Calculated properties

PtPd3Ni2Si3 (Amm2), (001) plane strained biaxially by +1.5%
functional: DFT (LDA)
N(E) within ~0.2 eV of E_F: 0.254 states/eV per atom

Hf3NbMn4 (Pmmm), fixed Ti3NbMn4 cell
functional: DFT-PBEsol
N(E) within ~0.2 eV of E_F: 0.895 states/eV per atom

LaRuCoSi2 (I-4m2)
functional: DFT-PBEsol
N(E) within ~0.2 eV of E_F: 0.535 states/eV per atom

LaInH6 (R-3m)
functional: DFT-HSE06
N(E) within ~0.2 eV of E_F: 0.036 states/eV per atom

Ti2Cu3Ni (Cmmm), on the lattice of Ti2Cu3Al
functional: HSE12s
remark: doubtful: it relaxed to a cell whose proportions differ from the given one's by over 8%
N(E) within ~0.2 eV of E_F: 0.456 states/eV per atom
spin polarisation of the electronic states near the Fermi level: 1.75 %
largest single-site spin moment (m_max): 1.128 μ_B

WZn6 (Fm-3m)
functional: OFR2
N(E) within ~0.2 eV of E_F: 0.526 states/eV per atom

ordered InSb0.2As0.8 (I4/mmm), pressurized to 1 GPa
functional: DFT-PBEsol
N(E) within ~0.2 eV of E_F: 0.540 states/eV per atom

Sr4AuZn3 (Pmm2), -3% biaxial strain parallel to (001), zero out-of-plane strain
functional: HISS+SOC
N(E) within ~0.2 eV of E_F: 0.640 states/eV per atom

PtNi3Cu3Al (R3m)
functional: DFT (LDA)
N(E) within ~0.2 eV of E_F: 0.586 states/eV per atom

VNb2TaSi4 (Pmmm), at 12 GPa
functional: vdW-DF-cx
N(E) within ~0.2 eV of E_F: 0.550 states/eV per atom

PuGe3 (Pm-3m)
functional: SCAN+rVV10
remark: not the ground state; doubtful
N(E) within ~0.2 eV of E_F: 1.501 states/eV per atom

Mo3Ag4Cu (P2/m)
functional: DFT-r2SCAN
N(E) within ~0.2 eV of E_F: 0.751 states/eV per atom

NbWMo (C2/m), pressurized to 16 GPa
functional: DFT-r2SCAN
remark: doubtful: the average over energy may be far from the value at the Fermi level itself, and can even change the other way
N(E) within ~0.2 eV of E_F: 0.445 states/eV per atom

Au2SnSb (P4/mmm), under uniaxial strain of -0.8% in the [110] direction
functional: DFT (LDA)
N(E) within ~0.2 eV of E_F: 0.441 states/eV per atom
⟨v_F⟩: 11.47 10⁵ m/s

NbMoIr6 (P-6m2), +2.4% uniaxial strain along [1-100], other dimensions held
functional: DFT (LDA)
remark: doubtful: the average over energy may be far from the value at the Fermi level itself, and can even change the other way
N(E) within ~0.2 eV of E_F: 0.510 states/eV per atom

Pt2Ni3Pb4 (P3m1), (0001) plane strained biaxially by -0.75%
functional: DFT-PBEsol
N(E) within ~0.2 eV of E_F: 0.525 states/eV per atom
energy relative to the unstrained structure: 1.402 meV atom⁻¹
average in-plane stress (tensile positive): -1.647 GPa

CrPt4Ni3 (I4/mmm), -1.2% uniaxial strain along [001]
functional: DFT-r2SCAN
N(E) within ~0.2 eV of E_F: 0.959 states/eV per atom
spin polarisation of the electronic states near the Fermi level: -38.22 %
largest single-site spin moment (m_max): 2.866 μ_B

tetragonal Cr2B, (001) plane strained biaxially by +2%
functional: DFT-r2SCAN
N(E) within ~0.2 eV of E_F: 0.812 states/eV per atom
energy relative to the unstrained structure: 12.67 meV atom⁻¹
average in-plane stress (tensile positive): 10.53 GPa

SrIrGe3 (I4mm), under uniaxial strain of -0.75% in the [110] direction
functional: optB88-vdW
N(E) within ~0.2 eV of E_F: 0.335 states/eV per atom

TiSn2S2Te2Se2 (C2/m), (100) plane strained biaxially by -3%
functional: r2SCAN+D3(BJ)
N(E) within ~0.2 eV of E_F: 0.271 states/eV per atom
average in-plane stress (tensile positive): -1.769 GPa

ordered W0.6Mo0.4N (Cm), (001) plane strained biaxially by +1%
functional: DFT-PBEsol
N(E) within ~0.2 eV of E_F: 0.520 states/eV per atom
energy relative to the unstrained structure: 3.955 meV atom⁻¹
average in-plane stress (tensile positive): 6.550 GPa

Co3CuAl4 (P2/m), under uniaxial strain of +3.6% in the [001] direction, other dimensions fixed
functional: DFT (LDA)
N(E) within ~0.2 eV of E_F: 0.533 states/eV per atom

SrAg3 (P6_3/mmc)
functional: DFT-PBEsol
remark: doubtful
N(E) within ~0.2 eV of E_F: 0.323 states/eV per atom

SrPt2P2 (I4/mmm)
functional: mBEEF
N(E) within ~0.2 eV of E_F: 0.374 states/eV per atom

NbIrGa5 (P4/mmm), pressurized to 15 GPa
functional: rev-vdW-DF2
N(E) within ~0.2 eV of E_F: 0.433 states/eV per atom

Ir3Cu2Zn3 (Immm)
functional: DFT-PBEsol
N(E) within ~0.2 eV of E_F: 0.681 states/eV per atom

IrGe (Pnma)
functional: SCAN
N(E) within ~0.2 eV of E_F: 0.509 states/eV per atom

CaFe2C2 (I4/mmm), pressurized to 4 GPa
functional: DFT (LDA)
N(E) within ~0.2 eV of E_F: 0.536 states/eV per atom

AgTlVF6 (F-43m), (111) plane strained biaxially by -4.5%
functional: DFT-r2SCAN
remark: doubtful: the run may have ended in a false, metastable or unconverged electronic or spin state
N(E) within ~0.2 eV of E_F: 0.912 states/eV per atom
energy relative to the unstrained structure: 5.793 meV atom⁻¹

Pt2Au (Fd-3m)
functional: r2SCAN+SOC
N(E) within ~0.2 eV of E_F: 0.566 states/eV per atom

Ti2PdCuGa4 (Amm2), fixed Ti2PdAuGa4 cell
functional: MGGAC
N(E) within ~0.2 eV of E_F: 0.612 states/eV per atom

La2MnAlO6 (P4/mmm)
functional: DFT-PBEsol
N(E) within ~0.2 eV of E_F: 0.354 states/eV per atom
spin polarisation of the electronic states near the Fermi level: -72.39 %
largest single-site spin moment (m_max): 2.328 μ_B